DFT results

* Cu$_{3}$In$_{2}$GaTe$_{6}$ (Cm): GGA-PBEsol mean Ga–neighbor distance (4 nearest neighbors) 2.673 Å, mean In–neighbor distance (4 nearest neighbors) 2.830 Å
* RuO$_{2}$ (ruthenium dioxide) (P4$_{2}$/mnm), shear strain of +1.8% between the [110] and [001] directions: r²SCAN calculated E$_{gap}$ 0.00 eV; vs measured: unstrained RuO2 (rutile, P42/mnm): band gap = 0 eV (metallic, no gap)
* Zn$_{5}$S$_{2}$SeTe$_{2}$ (R3m), [1$\bar{1}$00] axis strained by +1.5%, remaining dimensions unchanged: r2SCAN+SOC calculated E$_{gap}$ 0.53 eV
* Ca$_{4}$N$_{2}$ClI (R$\bar{3}$m), (11$\bar{2}$0) biaxial strain, ε$_{∥}$ = +2.4%, ε$_{⊥}$ = 0: GGA-PBEsol (remark: without LO-TO splitting) highest optical phonon frequency at Γ 467 cm⁻¹